Calculated properties

B2GP-PLYP-D3(BJ)//ωB97X-D3(BJ) run on electron-impact fragmentation of BFBr2 gas into the cation BBr2⁺ and the atomic anion F⁻ (remark: not checked against measurements) finished: 0 K thermochemical limit for the reaction = 10.67 eV
ωB97M-V//ωB97X-D3(BJ) run on electron-impact fragmentation of WF2Cl gas into the cation WFCl⁺ and the atomic anion F⁻ (remark: not checked against measurements) finished: 0 K thermochemical limit for the reaction = 10.51 eV
r²SCAN-D4//ωB97X-D3(BJ) run on gas-phase dissociative electron attachment e⁻ + GeHMe2 → GeMe2 + H⁻ (remark: not checked against measurements; a structure keeps a stray imaginary mode) finished: 0 K thermochemical limit for the reaction = 1.75 eV
ωB97M-V//ωB97X-D3(BJ) run on the gas-phase dissociative ionization e⁻ + WPhCl5 → WPhCl4⁺ + Cl + 2 e⁻ (remark: not checked against measurements) finished: 0 K thermochemical limit for the reaction = 9.68 eV
ωB97M-V//ωB97X-D3(BJ) run on process FeBr2(g) + e⁻ → FeBr(g) + Br⁺(g) + 2e⁻ (remark: not checked against measurements; a ground state's spin is unsure) finished: 0 K thermochemical limit for the reaction = 15.83 eV
ωB97M-V//ωB97X-D3(BJ) run on gas-phase ion-pair formation e⁻ + InCl2(OMe) → InCl(OMe)⁺ + Cl⁻ + e⁻ (remark: not checked against measurements) finished: 0 K thermochemical limit for the reaction = 7.92 eV
ωB97M-V//ωB97X-D3(BJ) run on the gas-phase ion-pair formation e⁻ + BH2(iPr) → BH(iPr)⁺ (rearranged) + H⁻ + e⁻ (remark: not checked against measurements) finished: 0 K thermochemical limit for the reaction = 10.19 eV
PBE0-D3(BJ)//ωB97X-D3(BJ) run on electron-impact fragmentation of CFI gas into the cation CI⁺ and the atomic anion F⁻ (remark: not checked against measurements) finished: 0 K thermochemical limit for the reaction = 10.40 eV
ωB97M-V//ωB97X-D3(BJ) run on electron-impact fragmentation of C2F3 gas into the cation CF2C⁺ and the atomic anion F⁻, parent molecule: trifluorovinyl radical (remark: not checked against measurements) finished: 0 K thermochemical limit for the reaction = 11.79 eV
r²SCAN-D4//ωB97X-D3(BJ) run on gas-phase dissociative ionization e⁻ + RhCp(C2H4) → RhCp + C2H4⁺ + 2 e⁻ (remark: not checked against measurements) finished: 0 K thermochemical limit for the reaction = 12.23 eV
ωB97M-V//ωB97X-D3(BJ) run on the gas-phase dissociative ionization e⁻ + Ga(allyl) → Ga⁺ + allyl + 2 e⁻ (remark: not checked against measurements) finished: 0 K thermochemical limit for the reaction = 8.16 eV
PBE0-D3(BJ)//ωB97X-D3(BJ) run on gas-phase dissociative ionization e⁻ + ZnEt(tBu) → Zn(tBu) + C2H5⁺ + 2 e⁻ (remark: not checked against measurements) finished: 0 K thermochemical limit for the reaction = 10.70 eV
ωB97M-V//ωB97X-D3(BJ) run on the gas-phase dissociative electron attachment e⁻ + AlHEt → AlH⁻ + C2H5 (remark: not checked against measurements) finished: 0 K thermochemical limit for the reaction = 1.53 eV
ωB97M-V//ωB97X-D3(BJ) run on process SiH2FCl(g) + e⁻ → SiH2Cl(g) + F⁺(g) + 2e⁻ (remark: not checked against measurements) finished: 0 K thermochemical limit for the reaction = 24.04 eV
ωB97M-V//ωB97X-D3(BJ) run on dissociative attachment process e + IrCl3Br → Cl + IrCl2Br⁻ in the gas phase (remark: not checked against measurements; a ground state's spin is unsure) finished: 0 K thermochemical limit for the reaction = -1.48 eV
B2GP-PLYP-D3(BJ)//ωB97X-D3(BJ) run on gas-phase dissociative ionization e⁻ + InMeBr2 → InBr2 + CH3⁺ + 2 e⁻ (remark: not checked against measurements) finished: 0 K thermochemical limit for the reaction = 12.30 eV
ωB97M-V//ωB97X-D3(BJ) run on the gas-phase dissociative ionization e⁻ + RhI3 → RhI2 + I⁺ + 2 e⁻ (remark: not checked against measurements; includes a large, rough spin-orbit shift; a ground state's spin is unsure) finished: 0 K thermochemical limit for the reaction = 11.73 eV
B2GP-PLYP-D3(BJ)//ωB97X-D3(BJ) run on the gas-phase dissociative ionization e⁻ + EtCOOH → CH3CH2CO2⁺ (rearranged) + H + 2 e⁻, parent molecule: propionic acid (remark: this method's mean absolute error is over its lab check's limit) finished: 0 K thermochemical limit for the reaction = 11.54 eV
ωB97M-V//ωB97X-D3(BJ) run on gas-phase dissociative electron attachment e⁻ + S(OH)(OEt) → S(OEt) + OH⁻ (remark: not checked against measurements) finished: 0 K thermochemical limit for the reaction = 1.44 eV
CCSD(T)//ωB97X-D3(BJ) run on dissociative attachment process e + RhOBr2 → O + RhBr2⁻ in the gas phase (remark: not checked against measurements; a large triples correction) finished: 0 K thermochemical limit for the reaction = 0.26 eV
PBE0-D3(BJ)//ωB97X-D3(BJ) run on gas-phase ion-pair formation e⁻ + HfCpF2 → HfCpF⁺ + F⁻ + e⁻ (remark: not checked against measurements) finished: 0 K thermochemical limit for the reaction = 9.86 eV
ωB97M-V//ωB97X-D3(BJ) run on dissociative attachment process e + ZrFCl2 → F + ZrCl2⁻ in the gas phase (remark: not checked against measurements) finished: 0 K thermochemical limit for the reaction = 5.28 eV
r²SCAN-D4//ωB97X-D3(BJ) run on gas-phase dissociative electron attachment e⁻ + IrCp(CO)(CNMe) → IrCp(CO)⁻ + CNMe, CNMe: methyl isocyanide (remark: not checked against measurements) finished: 0 K thermochemical limit for the reaction = 1.48 eV
r²SCAN-D4//ωB97X-D3(BJ) run on the gas-phase dissociative electron attachment e⁻ + GaEt2Cl → GaEtCl⁻ + C2H5 (remark: not checked against measurements) finished: 0 K thermochemical limit for the reaction = 0.94 eV
r²SCAN-D4//ωB97X-D3(BJ) run on dissociative electron ionisation of an isolated WI6 molecule into WI5⁺, atomic iodine and 2 outgoing electrons (remark: not checked against measurements; a ground state's spin is unsure; the neutral has a lower form) finished: 0 K thermochemical limit for the reaction = 8.59 eV
PBE0-D3(BJ)//ωB97X-D3(BJ) run on the gas-phase ion-pair formation e⁻ + MoMeF3 → MoMeF2⁺ + F⁻ + e⁻ (remark: not checked against measurements) finished: 0 K thermochemical limit for the reaction = 10.22 eV
CCSD(T)//ωB97X-D3(BJ) run on dissociative electron ionisation of an isolated SeH(NCO) molecule into Se(NCO)⁺, atomic hydrogen and 2 outgoing electrons (remark: not checked against measurements) finished: 0 K thermochemical limit for the reaction = 12.10 eV
CCSD(T)//ωB97X-D3(BJ) run on gas-phase electron-impact dissociative ionization Pb(OH)4 + e⁻ → OH⁺ + Pb(OH)3 + 2e⁻ (remark: not checked against measurements) finished: 0 K thermochemical limit for the reaction = 15.54 eV
CCSD(T)//ωB97X-D3(BJ) run on the gas-phase dissociative electron attachment e⁻ + PHMe2 → PHMe⁻ + CH3 (remark: not checked against measurements) finished: 0 K thermochemical limit for the reaction = 2.17 eV
CCSD(T)//ωB97X-D3(BJ) run on electron-impact fragmentation of CoFCl2 gas into the cation CoCl2⁺ and the atomic anion F⁻ (remark: not checked against measurements) finished: 0 K thermochemical limit for the reaction = 10.16 eV
ωB97M-V//ωB97X-D3(BJ) run on electron-impact fragmentation of RuO2F2 gas into the cation RuO2F⁺ and the atomic anion F⁻ (remark: not checked against measurements; the double hybrid and the other functionals disagree; a ground state's spin is unsure) finished: 0 K thermochemical limit for the reaction = 10.70 eV
PBE0-D3(BJ)//ωB97X-D3(BJ) run on the gas-phase ion-pair formation e⁻ + Et2S2 → CH3CH2S⁺ (rearranged) + CH3CH2S⁻ + e⁻, parent molecule: diethyl disulfide (remark: not checked against measurements) finished: 0 K thermochemical limit for the reaction = 8.19 eV